Computed values

## Al_Hf defect at the head-to-tail 90° (011) domain wall in Pca21 Hf0.5Zr0.5O2, a twin that exchanges b and c, by the operation (a,c,b), cations ordered in planes that alternate along a, charge -1, defect at (0, 0, 0) of the non-polar parent's cell, one defect per 75 Å² of wall
r2SCAN on r2SCAN+rVV10 geometries results
remark: not checked against measurements; the periodic cell distorts the wall's potential step; the wall slides freely from some places; uncorrected for its images' field, which can attract the wall
Eb to the domain wall (positive if attractive): 0.258 eV

## gas-phase dissociative ionization e⁻ + AlH(NMe2) → Al(NMe2)⁺ + H + 2 e⁻
ωB97M-V//ωB97X-D3(BJ) results
remark: not checked against measurements
thermochemical reaction threshold ΔE(0 K): 9.32 eV